{"compound": "a (110) superlattice of perovskite BaTiO3 and BaSnO3", "system": "2 and 2 cation planes in turn, stress-free, space group Pma2, pseudocubic axes a ≤ b, single domain at 0 K and fixed strain", "method": "LDA", "remark": "the same calculation in r2SCAN+rVV10 missed its lab check; the cell is polar, so this may be a frozen ferroelectric's response", "dielectric constant perpendicular to the layers from a finite difference between ±1 MV/cm": 32.7, "change in cross-plane polarization from 0 to 1 MV/cm [μC/cm2]": 2.81, "energy stored per unit volume at 1 MV/cm along the layer normal [J/cm³]": 1.40}
{"compound": "CaTiO3-based perovskite alloy with 4 Na on the Ca sublattice and 4 Ta on the Ti sublattice per 8 formula units", "system": "single stress-free SQS, space group P1, pseudocubic axes a ≤ b ≤ c, single-domain response at 0 K and constant strain", "method": "PBEsol", "remark": "the same calculation in r2SCAN+rVV10 missed its lab check; the perovskite cell's tilts and polarity may come from its cation order; the cell is polar, so this may be a frozen ferroelectric's response; r2SCAN+rVV10 overestimates undoped CaTiO3's permittivity", "relative permittivity ε_r in the a direction from the D–E chord between ±1 MV/cm": 117, "field-induced polarization along a at 1 MV/cm (stiffer sense) [μC/cm2]": 9.81, "stored energy density ∫E dP from 0 to 1 MV/cm along a, in the stiffer sense [J/cm³]": 4.28, "induced dipole moment per unit volume along a at 1 MV/cm (softer bias polarity) [μC/cm2]": 10.73, "a-axis stored energy density U at 1 MV/cm for the softer polarity [J/cm³]": 4.77}
{"compound": "rutile-type TiO2 with 1 Zn and 1 W substituted on the Ti sublattice per 16-formula-unit cell", "system": "lowest-energy supercell configuration found, free of stress, orthorhombic Fmm2, undistorted rutile cell axes a ≤ b, single domain at 0 K, clamped cell", "method": "r2SCAN+rVV10 with PBEsol's Born charges and ε∞", "remark": "this method missed its lab check; undoped rutile TiO2 comes out much too soft", "b-axis relative permittivity between −1 and +1 MV/cm": 200, "electric-field-induced polarisation in the b direction under 1 MV/cm [μC/cm2]": 17.63, "stored energy density U under an electric field of 1 MV/cm along b [J/cm³]": 7.25}
{"compound": "Ruddlesden-Popper Sr5Ti4O13 with 2 Ca for Sr in 2 formula units", "system": "lowest arrangement found, stress-free, space group Cc, the ideal Ruddlesden-Popper cell's axes a ≤ b, single domain at 0 K and fixed strain", "method": "LDA", "remark": "the same calculation in r2SCAN+rVV10 missed its lab check; the cell is polar, so this may be a frozen ferroelectric's response", "b-axis relative permittivity between −1 and +1 MV/cm": 120, "induced dipole moment per unit volume along b at 1 MV/cm (dielectrically stiffer sense) [μC/cm2]": 10.39, "energy-storage density W at E = 1 MV/cm (E ∥ b, stiffer polarity) [J/cm³]": 4.53, "electric-field-induced polarisation under 1 MV/cm in the more polarisable sense of the b axis [μC/cm2]": 10.73, "stored energy density U under an electric field of 1 MV/cm in the more polarizable sense along b [J/cm³]": 4.79}
{"compound": "anatase TiO2 co-doped with 3 P and 1 Li on Ti sites per 16 formula units", "system": "lowest-energy config. found, stress = 0, SG P1, ideal anatase axes, a ≤ b, single domain, const. strain, T = 0 K", "method": "LDA", "remark": "the same calculation in r2SCAN+rVV10 missed its lab check", "relative permittivity ε_r in the a direction from the D–E chord between ±1 MV/cm": 28.4, "field-induced polarization along a at 1 MV/cm (stiffer sense) [μC/cm2]": 2.41, "stored energy density ∫E dP from 0 to 1 MV/cm along a, in the stiffer sense [J/cm³]": 1.19, "induced dipole moment per unit volume along a at 1 MV/cm (softer bias polarity) [μC/cm2]": 2.44, "a-axis stored energy density U at 1 MV/cm for the softer polarity [J/cm³]": 1.22}
{"compound": "rutile TiO2/ZrO2 (101) superlattice", "system": "repeated bilayer of 3 and 1 cation planes, free of stress, P21/c structure, ideal rutile basis, constant-strain monodomain values at 0 K", "method": "LDA", "remark": "the same calculation in r2SCAN+rVV10 missed its lab check; the rutile cell can't hold a distortion that may lower it; undoped rutile TiO2 comes out much too soft", "dielectric constant perpendicular to the layers from a finite difference between ±1 MV/cm": 131, "change in cross-plane polarization from 0 to 1 MV/cm [μC/cm2]": 11.53, "energy stored per unit volume at 1 MV/cm along the layer normal [J/cm³]": 5.73}
{"compound": "perovskite SrZrO3 with 1 Mg for Sr in 8 formula units", "system": "stress-free, space group Pm, pseudocubic axes a ≤ b ≤ c, single domain at 0 K and fixed strain", "method": "PBEsol", "remark": "not checked against measurements; the cell is polar, so this may be a frozen ferroelectric's response", "b-axis relative permittivity between −1 and +1 MV/cm": 33.8, "electric-field-induced polarisation in the b direction under 1 MV/cm [μC/cm2]": 2.91, "stored energy density U under an electric field of 1 MV/cm along b [J/cm³]": 1.45}
{"compound": "Ruddlesden-Popper form of Ca5Ti4O13", "system": "SG Cmc2_1, σ = 0, a ≤ b on the ideal Ruddlesden-Popper cell, single domain, 0 K, constant-strain conditions", "method": "PBEsol", "remark": "the same calculation in r2SCAN+rVV10 missed its lab check; the cell is polar, so this may be a frozen ferroelectric's response", "b-axis relative permittivity between −1 and +1 MV/cm": 149, "induced dipole moment per unit volume along b at 1 MV/cm (dielectrically stiffer sense) [μC/cm2]": 12.70, "energy-storage density W at E = 1 MV/cm (E ∥ b, stiffer polarity) [J/cm³]": 4.19, "electric-field-induced polarisation under 1 MV/cm in the more polarisable sense of the b axis [μC/cm2]": 13.54, "stored energy density U under an electric field of 1 MV/cm in the more polarizable sense along b [J/cm³]": 5.79}
{"compound": "CaTiO3-based perovskite alloy with 4 Na on the Ca sublattice and 4 Nb on the Ti sublattice per 8 formula units", "system": "single stress-free SQS, space group P1, pseudocubic axes a ≤ b ≤ c, single-domain response at 0 K and constant strain", "method": "LDA", "remark": "the same calculation in r2SCAN+rVV10 missed its lab check; the perovskite cell's tilts and polarity may come from its cation order; the cell is polar, so this may be a frozen ferroelectric's response; r2SCAN+rVV10 overestimates undoped CaTiO3's permittivity", "relative permittivity ε_r in the a direction from the D–E chord between ±1 MV/cm": 146, "field-induced polarization along a at 1 MV/cm (stiffer sense) [μC/cm2]": 10.77, "stored energy density ∫E dP from 0 to 1 MV/cm along a, in the stiffer sense [J/cm³]": 4.94, "induced dipole moment per unit volume along a at 1 MV/cm (softer bias polarity) [μC/cm2]": 14.94, "a-axis stored energy density U at 1 MV/cm for the softer polarity [J/cm³]": 7.09}
{"compound": "BaO:Ca (rock salt, 2 Ca_Ba in 16 f.u.)", "system": "one quasi-random cell, stress-free, space group Fmm2, pseudocubic axes a ≤ b ≤ c, single domain at 0 K and fixed strain", "method": "LDA", "remark": "not checked against measurements; functionals disagree on whether it's polar; the cell is polar, so this may be a frozen ferroelectric's response", "b-axis relative permittivity between −1 and +1 MV/cm": 103, "electric-field-induced polarisation in the b direction under 1 MV/cm [μC/cm2]": 9.07, "stored energy density U under an electric field of 1 MV/cm along b [J/cm³]": 2.61}
{"compound": "perovskite phase of PbTiO3", "system": "epitaxial (110) film, +2% misfit strain, single-domain P1 phase, pseudocubic frame with a ≤ b, at 0 K and constant strain", "method": "PBEsol", "remark": "the same calculation in r2SCAN+rVV10 missed its lab check; the cell is polar, so this may be a frozen ferroelectric's response", "ΔD/(ε_0 ΔE) normal to the film between E = ±1 MV/cm": 71.9, "out-of-plane polarization change ΔP_⊥ under a field of 1 MV/cm applied in the stiffer sense [μC/cm2]": 5.90, "ESD (1 MV/cm, field normal to film, stiffer sense) [J/cm³]": 2.85}
{"compound": "rutile-type TiO2 with 4 Mg and 8 Sb substituted on the Ti sublattice per 12-formula-unit cell", "system": "lowest-energy ordering found, stress-free, P42/mnm symmetry, axes from the undistorted rutile structure (a ≤ b), single-domain clamped crystal at 0 K", "method": "r2SCAN+rVV10 with PBEsol's Born charges and ε∞", "remark": "this method missed its lab check; undoped rutile TiO2 comes out much too soft", "b-axis relative permittivity between −1 and +1 MV/cm": 10.9, "electric-field-induced polarisation in the b direction under 1 MV/cm [μC/cm2]": 0.88, "stored energy density U under an electric field of 1 MV/cm along b [J/cm³]": 0.43}
{"compound": "perovskite BaTiO3 with 6 Ba replaced by Pb in a supercell of 8 formula units", "system": "single stress-free SQS, space group P4mm, pseudocubic axes a ≤ b ≤ c, single-domain response at 0 K and constant strain", "method": "LDA", "remark": "the same calculation in r2SCAN+rVV10 missed its lab check; the cell is polar, so this may be a frozen ferroelectric's response", "b-axis relative permittivity between −1 and +1 MV/cm": 221, "electric-field-induced polarisation in the b direction under 1 MV/cm [μC/cm2]": 19.51, "stored energy density U under an electric field of 1 MV/cm along b [J/cm³]": 8.89}
{"compound": "(Bi, Li) co-doped SrZrO3 perovskite (1 Bi and 1 Li on Sr sites per 8 f.u.)", "system": "lowest-energy configuration found, zero stress, space group Pm, pseudocubic axes a ≤ b ≤ c, single-domain response at 0 K and constant strain", "method": "r2SCAN+rVV10 with PBEsol's Born charges and ε∞", "remark": "not checked against measurements; another form of the cell is lower in this method; the cell is polar, so this may be a frozen ferroelectric's response", "c-axis large-signal dielectric constant κ for a ±1 MV/cm field swing": 46.4, "induced polarization P_ind at E = 1 MV/cm (along c, stiffer polarity) [μC/cm2]": 3.75, "energy storage density at 1 MV/cm in the stiffer direction along the c axis [J/cm³]": 1.86, "polarization change ΔP from 0 to 1 MV/cm along the softer of the ±c directions [μC/cm2]": 4.28, "energy stored per unit volume at 1 MV/cm with the field along c in the more easily polarised sense [J/cm³]": 2.21}
{"compound": "CaTiO3-based perovskite alloy with 1 Na on the Ca sublattice and 1 Ta on the Ti sublattice per 8 formula units", "system": "single stress-free SQS, space group P1, pseudocubic axes a ≤ b ≤ c, single-domain response at 0 K and constant strain", "method": "r2SCAN+rVV10 with PBEsol's Born charges and ε∞", "remark": "this method missed its lab check; the perovskite cell's tilts and polarity may come from its cation order; the cell is polar, so this may be a frozen ferroelectric's response; r2SCAN+rVV10 overestimates undoped CaTiO3's permittivity", "b-axis relative permittivity between −1 and +1 MV/cm": 155, "induced dipole moment per unit volume along b at 1 MV/cm (dielectrically stiffer sense) [μC/cm2]": 11.96, "energy-storage density W at E = 1 MV/cm (E ∥ b, stiffer polarity) [J/cm³]": 4.57}
{"compound": "Ruddlesden-Popper form of Ba4Ti3O10", "system": "(001) film at +2% biaxial strain, space group Fmm2, the ideal Ruddlesden-Popper cell's axes a ≤ b, single domain at 0 K and fixed strain", "method": "LDA", "remark": "the same calculation in r2SCAN+rVV10 missed its lab check; the cell is polar, so this may be a frozen ferroelectric's response", "ΔD/(ε_0 ΔE) normal to the film between E = ±1 MV/cm": 28.5, "induced polarization along the film normal at E = 1 MV/cm [μC/cm2]": 2.44, "volumetric energy storage density (ESD) at 1 MV/cm applied across the film thickness [J/cm³]": 1.22}
{"compound": "(Al, Nb) co-doped BaTiO3 perovskite (1 Al and 1 Nb on Ti sites per 8 f.u.)", "system": "lowest-energy config. found, zero-stress cell, s.g. Cm, pc axes a ≤ b ≤ c, monodomain, const. strain, 0 K", "method": "r2SCAN+rVV10 with PBEsol's Born charges and ε∞", "remark": "this method missed its lab check; seems to include a switch that may be irreversible; the cell is polar, so this may be a frozen ferroelectric's response", "b-axis relative permittivity between −1 and +1 MV/cm": 121, "induced dipole moment per unit volume along b at 1 MV/cm (dielectrically stiffer sense) [μC/cm2]": 5.60, "energy-storage density W at E = 1 MV/cm (E ∥ b, stiffer polarity) [J/cm³]": 2.62, "electric-field-induced polarisation under 1 MV/cm in the more polarisable sense of the b axis [μC/cm2]": 15.60, "stored energy density U under an electric field of 1 MV/cm in the more polarizable sense along b [J/cm³]": 6.17}
{"compound": "CaTiO3-based perovskite alloy with 6 Nd on the Ca sublattice and 6 Al on the Ti sublattice per 8 formula units", "system": "one quasirandom cell, stress-free, Pm space group, pseudocubic axes ordered a ≤ b ≤ c, monodomain, 0 K, strain fixed", "method": "r2SCAN+rVV10 with PBEsol's Born charges and ε∞", "remark": "not checked against measurements; r2SCAN+rVV10 overestimates undoped CaTiO3's permittivity", "relative permittivity ε_r in the a direction from the D–E chord between ±1 MV/cm": 31.0, "induced polarization P_ind (1 MV/cm, E ∥ a) [μC/cm2]": 2.65, "energy storage density at 1 MV/cm along the a axis [J/cm³]": 1.32}
{"compound": "rutile-structured TiO2 with Y-for-Ti and Cl-for-O substitutions (1 and 1, respectively, per 16-f.u. supercell)", "system": "clamped single-domain crystal at 0 K, lowest-energy atomic arrangement found, optimized at zero stress, space group Cm, referred to ideal rutile axes a ≤ b", "method": "LDA", "remark": "the same calculation in r2SCAN+rVV10 missed its lab check; the rutile cell can't hold a distortion that may lower it; the cell is polar, so this may be a frozen ferroelectric's response; its symmetry isn't settled; undoped rutile TiO2 comes out much too soft", "b-axis relative permittivity between −1 and +1 MV/cm": 112, "induced dipole moment per unit volume along b at 1 MV/cm (dielectrically stiffer sense) [μC/cm2]": 9.59, "energy-storage density W at E = 1 MV/cm (E ∥ b, stiffer polarity) [J/cm³]": 3.68, "electric-field-induced polarisation under 1 MV/cm in the more polarisable sense of the b axis [μC/cm2]": 10.06, "stored energy density U under an electric field of 1 MV/cm in the more polarizable sense along b [J/cm³]": 3.94}
{"compound": "rutile-type TiO2 with 2 La and 1 W substituted on the Ti sublattice per 16-formula-unit cell", "system": "lowest in energy of the configurations sampled, zero-stress P1 structure, undistorted rutile axes a ≤ b, monodomain at 0 K with strain held fixed", "method": "r2SCAN+rVV10 with PBEsol's Born charges and ε∞", "remark": "this method missed its lab check; the rutile cell is partly reconstructed; the rutile cell can't hold a distortion that may lower it; the cell is polar, so this may be a frozen ferroelectric's response; undoped rutile TiO2 comes out much too soft", "relative permittivity ε_r in the a direction from the D–E chord between ±1 MV/cm": 57.2, "induced polarization P_ind (1 MV/cm, E ∥ a) [μC/cm2]": 4.97, "energy storage density at 1 MV/cm along the a axis [J/cm³]": 2.48}
{"compound": "perovskite GdScO3", "system": "(111) film at 0% biaxial strain, space group P21/c, pseudocubic axes a ≤ b ≤ c, single domain at 0 K and fixed strain", "method": "r2SCAN+rVV10 with PBEsol's Born charges and ε∞", "remark": "not checked against measurements; functionals give different space groups", "ΔD/(ε_0 ΔE) normal to the film between E = ±1 MV/cm": 25.9, "induced polarization along the film normal at E = 1 MV/cm [μC/cm2]": 2.21, "volumetric energy storage density (ESD) at 1 MV/cm applied across the film thickness [J/cm³]": 1.11}
{"compound": "anatase TiO2 co-doped with 1 In and 1 V on Ti sites per 16 formula units", "system": "lowest-energy config. found, stress = 0, SG P1, ideal anatase axes, a ≤ b, single domain, const. strain, T = 0 K", "method": "r2SCAN+rVV10 with PBEsol's Born charges and ε∞", "remark": "this method missed its lab check; the cell is polar, so this may be a frozen ferroelectric's response", "relative permittivity ε_r in the a direction from the D–E chord between ±1 MV/cm": 67.5, "field-induced polarization along a at 1 MV/cm (stiffer sense) [μC/cm2]": 5.83, "stored energy density ∫E dP from 0 to 1 MV/cm along a, in the stiffer sense [J/cm³]": 2.58, "induced dipole moment per unit volume along a at 1 MV/cm (softer bias polarity) [μC/cm2]": 5.95, "a-axis stored energy density U at 1 MV/cm for the softer polarity [J/cm³]": 2.67}
{"compound": "SrO:Be (rock salt, 4 Be_Sr in 16 f.u.)", "system": "single stress-free SQS, space group P1, pseudocubic axes a ≤ b ≤ c, single-domain response at 0 K and constant strain", "method": "PBEsol", "remark": "not checked against measurements", "b-axis relative permittivity between −1 and +1 MV/cm": 13.8, "induced dipole moment per unit volume along b at 1 MV/cm (dielectrically stiffer sense) [μC/cm2]": 1.13, "energy-storage density W at E = 1 MV/cm (E ∥ b, stiffer polarity) [J/cm³]": 0.57, "electric-field-induced polarisation under 1 MV/cm in the more polarisable sense of the b axis [μC/cm2]": 1.14, "stored energy density U under an electric field of 1 MV/cm in the more polarizable sense along b [J/cm³]": 0.57}
{"compound": "perovskite phase of NaTaO3", "system": "(111) film biaxially strained by 0%, P21/c structure, pseudo-cubic cell with a ≤ b ≤ c, single domain, clamped at constant strain, 0 K", "method": "r2SCAN+rVV10 with PBEsol's Born charges and ε∞", "remark": "this method missed its lab check; functionals give different space groups; the soft mode is very sensitive to the pseudopotentials", "ΔD/(ε_0 ΔE) normal to the film between E = ±1 MV/cm": 109, "induced polarization along the film normal at E = 1 MV/cm [μC/cm2]": 9.58, "volumetric energy storage density (ESD) at 1 MV/cm applied across the film thickness [J/cm³]": 4.29}
{"compound": "BaZrO3-based perovskite alloy with 1 Na on the Ba sublattice and 1 F on the O sublattice per 8 formula units", "system": "lowest-energy configuration found, zero stress, Amm2, pseudocubic axes a ≤ b ≤ c, single domain at 0 K, clamped strain", "method": "r2SCAN+rVV10 with PBEsol's Born charges and ε∞", "remark": "not checked against measurements", "b-axis relative permittivity between −1 and +1 MV/cm": 63.0, "induced dipole moment per unit volume along b at 1 MV/cm (dielectrically stiffer sense) [μC/cm2]": 4.92, "energy-storage density W at E = 1 MV/cm (E ∥ b, stiffer polarity) [J/cm³]": 2.14, "electric-field-induced polarisation under 1 MV/cm in the more polarisable sense of the b axis [μC/cm2]": 6.06, "stored energy density U under an electric field of 1 MV/cm in the more polarizable sense along b [J/cm³]": 2.42}
{"compound": "anatase TiO2 with 1 In for Ti and 1 Ta for Ti in 16 formula units", "system": "lowest arrangement found, stress-free, space group Pm, the ideal anatase cell's axes a ≤ b, single domain at 0 K and fixed strain", "method": "PBEsol", "remark": "the same calculation in r2SCAN+rVV10 missed its lab check; functionals disagree on whether it's polar; the cell is polar, so this may be a frozen ferroelectric's response", "b-axis relative permittivity between −1 and +1 MV/cm": 69.5, "electric-field-induced polarisation in the b direction under 1 MV/cm [μC/cm2]": 6.07, "stored energy density U under an electric field of 1 MV/cm along b [J/cm³]": 2.91}
{"compound": "rutile TiO2 with 2 Ti replaced by In and 1 oxygen vacancy in a supercell of 24 formula units", "system": "lowest in energy of the configurations sampled, zero-stress P1 structure, undistorted rutile axes a ≤ b, monodomain at 0 K with strain held fixed", "method": "LDA", "remark": "the same calculation in r2SCAN+rVV10 missed its lab check; the rutile cell can't hold a distortion that may lower it; the cell is polar, so this may be a frozen ferroelectric's response; undoped rutile TiO2 comes out much too soft", "c-axis large-signal dielectric constant κ for a ±1 MV/cm field swing": 211, "induced polarization P_ind at E = 1 MV/cm (along c, stiffer polarity) [μC/cm2]": 17.46, "energy storage density at 1 MV/cm in the stiffer direction along the c axis [J/cm³]": 8.05, "polarization change ΔP from 0 to 1 MV/cm along the softer of the ±c directions [μC/cm2]": 19.79, "energy stored per unit volume at 1 MV/cm with the field along c in the more easily polarised sense [J/cm³]": 9.52}
{"compound": "perovskite phase of KNbO3", "system": "epitaxial (110) film, +2% misfit strain, single-domain P1 phase, pseudocubic frame with a ≤ b, at 0 K and constant strain", "method": "PBEsol", "remark": "the same calculation in r2SCAN+rVV10 missed its lab check; functionals give different space groups; the cell is polar, so this may be a frozen ferroelectric's response; one mode may be slightly unstable", "ΔD/(ε_0 ΔE) normal to the film between E = ±1 MV/cm": 46.7, "out-of-plane polarization change ΔP_⊥ under a field of 1 MV/cm applied in the stiffer sense [μC/cm2]": 3.84, "ESD (1 MV/cm, field normal to film, stiffer sense) [J/cm³]": 1.90}
{"compound": "CaTiO3-based perovskite alloy with 1 La on the Ca sublattice and 1 Sc on the Ti sublattice per 8 formula units", "system": "single stress-free SQS, space group P1, pseudocubic axes a ≤ b ≤ c, single-domain response at 0 K and constant strain", "method": "r2SCAN+rVV10 with PBEsol's Born charges and ε∞", "remark": "this method missed its lab check; the perovskite cell's tilts and polarity may come from its cation order; functionals disagree on how polar it is; the cell is polar, so this may be a frozen ferroelectric's response; r2SCAN+rVV10 overestimates undoped CaTiO3's permittivity", "relative permittivity ε_r in the a direction from the D–E chord between ±1 MV/cm": 146, "field-induced polarization along a at 1 MV/cm (stiffer sense) [μC/cm2]": 12.46, "stored energy density ∫E dP from 0 to 1 MV/cm along a, in the stiffer sense [J/cm³]": 4.88, "induced dipole moment per unit volume along a at 1 MV/cm (softer bias polarity) [μC/cm2]": 13.28, "a-axis stored energy density U at 1 MV/cm for the softer polarity [J/cm³]": 4.55}
{"compound": "SrHfO3-based perovskite alloy with 1 Na on the Sr sublattice and 1 F on the O sublattice per 8 formula units", "system": "lowest-energy configuration found, zero stress, space group Pm, pseudocubic axes a ≤ b ≤ c, single-domain response at 0 K and constant strain", "method": "PBEsol", "remark": "not checked against measurements", "relative permittivity ε_r in the a direction from the D–E chord between ±1 MV/cm": 29.5, "field-induced polarization along a at 1 MV/cm (stiffer sense) [μC/cm2]": 2.52, "stored energy density ∫E dP from 0 to 1 MV/cm along a, in the stiffer sense [J/cm³]": 1.26, "induced dipole moment per unit volume along a at 1 MV/cm (softer bias polarity) [μC/cm2]": 2.53, "a-axis stored energy density U at 1 MV/cm for the softer polarity [J/cm³]": 1.27}
{"compound": "BaZrO3-based perovskite alloy with 1 Al on the Zr sublattice and 1 F on the O sublattice per 8 formula units", "system": "most favorable arrangement found, cell and ions relaxed, space group P4, pseudo-cubic axes with a ≤ b ≤ c, monodomain fixed-strain response at 0 K", "method": "LDA", "remark": "not checked against measurements; its symmetry isn't settled", "c-axis large-signal dielectric constant κ for a ±1 MV/cm field swing": 44.1, "induced polarization P_ind at E = 1 MV/cm (along c, stiffer polarity) [μC/cm2]": 3.79, "energy storage density at 1 MV/cm in the stiffer direction along the c axis [J/cm³]": 1.88, "polarization change ΔP from 0 to 1 MV/cm along the softer of the ±c directions [μC/cm2]": 3.84, "energy stored per unit volume at 1 MV/cm with the field along c in the more easily polarised sense [J/cm³]": 1.92}